- the gas-phase dissociative electron attachment e⁻ + SiMe2F(NHSiMe3) → SiMeF(NHSiMe3) + CH3⁻: ωB97M-V//ωB97X-D3(BJ) (remark: not checked against measurements) E$_{th}$ (thermochemical, 0 K) 4.10 eV
- Cl atom elimination from RuCl4 upon gas-phase electron capture to leave the RuCl3⁻ anion: B2GP-PLYP-D3(BJ)//ωB97X-D3(BJ) (remark: not checked against measurements; a ground state's spin is unsure) E$_{th}$ (thermochemical, 0 K) -1.04 eV
- process e⁻ + Se(SiH$_{3}$)$_{2}$ → Se(SiH$_{3}$)⁻ + SiH$_{3}$ (DEA, gas phase): r2SCAN-D4//ωB97X-D3(BJ) (remark: not checked against measurements) E$_{th}$ (thermochemical, 0 K) 0.47 eV
- gas-phase ion-pair dissociation e⁻ + SnHCl → SnH⁺ + Cl⁻ + e⁻: CCSD(T)//ωB97X-D3(BJ) (remark: not checked against measurements) E$_{th}$ (thermochemical, 0 K) 7.59 eV
- electron-attachment-induced cleavage of vapor-phase OsO$_{2}$Cl$_{2}$ into neutral OsO$_{2}$Cl and the atomic chlorine anion: B2GP-PLYP-D3(BJ)//ωB97X-D3(BJ) (remark: not checked against measurements) E$_{th}$ (thermochemical, 0 K) -0.94 eV
- gas-phase dissociative ionization e⁻ + Sn(OMe) → Sn⁺ + OCH3 + 2 e⁻: r2SCAN-D4//ωB97X-D3(BJ) (remark: not checked against measurements) E$_{th}$ (thermochemical, 0 K) 10.30 eV
- process GaHI$_{2}$(g) + e⁻ → GaI$_{2}$(g) + H⁺(g) + 2e⁻: PBE0-D3(BJ)//ωB97X-D3(BJ) (remark: not checked against measurements) E$_{th}$ (thermochemical, 0 K) 16.53 eV
- gas-phase dissociative electron attachment e⁻ + CF3CF2CH3 → CF3CF2CH2⁻ (much stretched) + H, parent molecule: 1,1,1,2,2-pentafluoropropane: B2GP-PLYP-D3(BJ)//ωB97X-D3(BJ) (remark: not checked against measurements) E$_{th}$ (thermochemical, 0 K) 2.65 eV
- process NiHF(g) + e⁻ → NiF(g) + H⁺(g) + 2e⁻: PBE0-D3(BJ)//ωB97X-D3(BJ) (remark: not checked against measurements) E$_{th}$ (thermochemical, 0 K) 16.45 eV
- process e⁻ + GeCl$_{3}$(OAc) → GeCl$_{3}$⁻ + OAc (DEA, gas phase): PBE0-D3(BJ)//ωB97X-D3(BJ) (remark: not checked against measurements) E$_{th}$ (thermochemical, 0 K) -0.24 eV
- the gas-phase dissociative electron attachment e⁻ + GeH2Me → GeHMe⁻ + H: ωB97M-V//ωB97X-D3(BJ) (remark: not checked against measurements) E$_{th}$ (thermochemical, 0 K) 1.60 eV
- process SiClBr$_{2}$I(g) + e⁻ → SiClBr$_{2}$(g) + I⁺(g) + 2e⁻: r2SCAN-D4//ωB97X-D3(BJ) (remark: not checked against measurements) E$_{th}$ (thermochemical, 0 K) 13.25 eV
- ion-pair production in the gas phase (e + RuI$_{2}$(CO)$_{4}$ → CO⁺ + RuI$_{2}$(CO)$_{3}$⁻ + e): B2GP-PLYP-D3(BJ)//ωB97X-D3(BJ) (remark: not checked against measurements) E$_{th}$ (thermochemical, 0 K) 12.40 eV
- gas-phase dissociative ionization e⁻ + AuMe2(PMe3) → AuMe2 + PMe3⁺ + 2 e⁻: ωB97M-V//ωB97X-D3(BJ) (remark: not checked against measurements) E$_{th}$ (thermochemical, 0 K) 8.91 eV
- the gas-phase dissociative ionization e⁻ + Ru(C4H6) → Ru⁺ + 1,3-C4H6 + 2 e⁻, ligand: butadiene: r2SCAN-D4//ωB97X-D3(BJ) (remark: not checked against measurements; an atom's spin-orbit lowering may be too small) E$_{th}$ (thermochemical, 0 K) 9.96 eV
- gas-phase electron-impact dissociative ionization V(NH$_{2}$)$_{2}$ + e⁻ → NH$_{2}$⁺ + V(NH$_{2}$) + 2e⁻: CCSD(T)//ωB97X-D3(BJ) (remark: not checked against measurements) E$_{th}$ (thermochemical, 0 K) 15.03 eV
- gas-phase electron-impact dissociative ionization TiCl(NH$_{2}$)$_{2}$ + e⁻ → NH$_{2}$⁺ + TiCl(NH$_{2}$) + 2e⁻: B2GP-PLYP-D3(BJ)//ωB97X-D3(BJ) (remark: not checked against measurements) E$_{th}$ (thermochemical, 0 K) 15.11 eV
- electron-attachment-induced fragmentation of vapor-phase NiF$_{3}$ into NiF$_{2}$⁻ and neutral F: PBE0-D3(BJ)//ωB97X-D3(BJ) (remark: not checked against measurements) E$_{th}$ (thermochemical, 0 K) -0.20 eV
- the gas-phase dissociative electron attachment e⁻ + SiMe3F → SiMe3 + F⁻: r2SCAN-D4//ωB97X-D3(BJ) (remark: not checked against measurements) E$_{th}$ (thermochemical, 0 K) 3.43 eV
- the gas-phase dissociative electron attachment e⁻ + ZnCl → Zn + Cl⁻: r2SCAN-D4//ωB97X-D3(BJ) (remark: not checked against measurements) E$_{th}$ (thermochemical, 0 K) -1.22 eV
- gas-phase dissociative ionization e⁻ + WO2(NMe2) → WO2⁺ + NMe2 + 2 e⁻: r2SCAN-D4//ωB97X-D3(BJ) (remark: not checked against measurements) E$_{th}$ (thermochemical, 0 K) 12.95 eV
- ion-pair production in the gas phase (e + GaH$_{2}$(NH$_{3}$) → NH$_{3}$⁺ + GaH$_{2}$⁻ + e): ωB97M-V//ωB97X-D3(BJ) (remark: not checked against measurements) E$_{th}$ (thermochemical, 0 K) 9.60 eV
- gas-phase dissociative ionization e⁻ + RuCp(SiH3)(CO)2 → RuCp(CO)2 + SiH3⁺ + 2 e⁻: ωB97M-V//ωB97X-D3(BJ) (remark: not checked against measurements) E$_{th}$ (thermochemical, 0 K) 11.12 eV
- gas-phase ion-pair formation e⁻ + Me2S2 → CH3SSCH2⁺ (rearranged) + H⁻ + e⁻, parent molecule: dimethyl disulfide: r2SCAN-D4//ωB97X-D3(BJ) (remark: not checked against measurements) E$_{th}$ (thermochemical, 0 K) 10.06 eV